Computed values

According to DD-PBE0 on HSE06 geometries, a complex of a H interstitial and Ta substituting for Hf in polar orthorhombic HfO2 (space group #29) (charge -3, spin 1/2, about C1 symmetry, nucleus: Hf with 7 O at 2.06 to 2.19 Å, 3.48 Å from the atom with the most spin) (remark: the electron may be partly the host's own) has an integrated spin magnetization in the atom's Voronoi volume of 0.006 electrons.
At the HSE level, a vacancy of Si next to interstitial Li in diamond cubic Si (space group Fd-3m) (charge +1, spin 1, about C3v symmetry, nucleus: Si with 3 Si at 2.32 to 2.35 Å and 1 Li at 2.48 Å, with the most spin, mean of 3 alike) shows an integrated spin magnetization in the atom's Voronoi volume of 0.373 electrons, a spin-up minus spin-down s occupation in the atom's PAW sphere of 0.013 electrons, a net p-electron spin within the atom's projector augmented-wave sphere of 0.150 electrons and a d contribution to the site's PAW-sphere spin magnetisation of 0.001 electrons.
At the r2SCAN on HSE06 geometries level, a complex of Y substituting for Zr and Sc substituting for Zr in m-ZrO2 (charge -1, spin 1/2, about C1 symmetry, nucleus: Y with 7 O at 2.16 to 2.36 Å, part of the defect, 2.36 Å from the atom with the most spin) (remark: this charge is never the stable one) shows an integrated spin magnetization in the atom's Voronoi volume of -0.006 electrons.
According to HSE, Pt substituting for Si in 4H-SiC (space group #186) (4H polytype, charge +1, spin 1/2, on the hexagonal site of Si, about Cs symmetry, nucleus: Si with 4 C at 1.87 to 1.88 Å, 3.14 Å from the atom with the most spin, mean of 2 alike) has an integrated spin magnetization in the atom's Voronoi volume of 0.021 electrons, a spin-up minus spin-down s occupation in the atom's PAW sphere of 0.002 electrons, a net p-electron spin within the atom's projector augmented-wave sphere of 0.002 electrons and a d contribution to the site's PAW-sphere spin magnetisation of 0.006 electrons.
According to r2SCAN on HSE06 geometries, Rh substituting for Sn in cassiterite (SnO2) (charge 0, spin 1/2, about D2h symmetry, nucleus: Rh with 6 O at 1.97 to 2.01 Å, part of the defect and with the most spin) has an integrated spin magnetization in the atom's Voronoi volume of 0.653 electrons.
According to HSE, a complex of La substituting for Hf and F substituting for O in ordered Hf0.5Zr0.5O2 (space group #7) (polar orthorhombic phase, Hf and Zr in alternate (001) planes, charge -1, spin 1/2, on the O site with 1 Hf and 2 Zr at a mean 2.11 Å, about C1 symmetry, nucleus: Zr with 7 O at 2.07 to 2.21 Å, 3.31 Å from the atom with the most spin) has an integrated spin magnetization in the atom's Voronoi volume of 0.091 electrons, a spin-up minus spin-down s occupation in the atom's PAW sphere of 0.005 electrons, a d contribution to the site's PAW-sphere spin magnetisation of 0.063 electrons and a f component of the site's PAW-sphere spin magnetisation of 0.001 electrons.
At the PBEsol on HSE06 geometries level, N on O's site next to P on Si's site in HfSiO4 (space group I41/amd) (charge +1, spin 1/2, about Cs symmetry, nucleus: Si with 4 O at 1.62 to 1.63 Å, 4.05 Å from the atom with the most spin) shows an integrated spin magnetization in the atom's Voronoi volume of 0.000 electrons.
According to DD-PBE0 on HSE06 geometries, a complex of a missing O atom and Al substituting for La in hexagonal La2O3 (space group #164) (charge +1, spin 1/2, on the O site with 6 La at a mean 2.73 Å, about Cs symmetry, nucleus: La with 6 O at 2.34 to 2.77 Å, 3.89 Å from the atom with the most spin, mean of 2 alike) has an integrated spin magnetization in the atom's Voronoi volume of 0.150 electrons.
According to HSE, a complex of Li substituting for Al and Be substituting for Al in w-AlN (charge -1, spin 1, about C1 symmetry, nucleus: Al with 4 N at 1.85 to 1.92 Å, 3.09 Å from the atom with the most spin) has an integrated spin magnetization in the atom's Voronoi volume of -0.001 electrons, a spin-up minus spin-down s occupation in the atom's PAW sphere of -0.003 electrons, a net p-electron spin within the atom's projector augmented-wave sphere of -0.005 electrons and a d contribution to the site's PAW-sphere spin magnetisation of 0.004 electrons.
According to PBEsol on HSE06 geometries, P on Ga's site in zinc-blende GaP (space group F-43m) (charge +1, spin 1/2, about C3v symmetry, nucleus: P with 4 P at 2.25 to 2.57 Å, part of the defect, 2.57 Å from the atom with the most spin) has an integrated spin magnetization in the atom's Voronoi volume of 0.163 electrons.
At the PBEsol on HSE06 geometries level, Mg on Ge's site in diamond-cubic Ge (space group Fd-3m) (at the measured lattice, charge -1, spin 1/2, about Cs symmetry, nucleus: Ge with 3 Ge at 2.42 Å and 1 Mg at 2.57 Å, with the most spin) (remark: not fully relaxed; probably depends on the cell's size; sensitive to the k-mesh) shows an integrated spin magnetization in the atom's Voronoi volume of 0.121 electrons.
At the r2SCAN on HSE06 geometries level, S on As's site next to a vacancy of Ga in zinc-blende GaAs (space group F-43m) (charge -1, spin 1/2, about Cs symmetry, nucleus: Ga with 4 As at 2.43 to 2.48 Å, 2.43 Å from the atom with the most spin, mean of 2 alike) shows an integrated spin magnetization in the atom's Voronoi volume of 0.007 electrons.
At the DD-PBE0 on HSE06 geometries level, a complex of a H interstitial and Hf substituting for Al in theta-Al2O3 (charge -1, spin 1/2, on the Al site with 6 O at a mean 1.93 Å, about Cs symmetry, nucleus: Hf with 1 H at 1.96 Å and 6 O at 2.03 to 2.30 Å, part of the defect and with the most spin) shows an integrated spin magnetization in the atom's Voronoi volume of 0.361 electrons.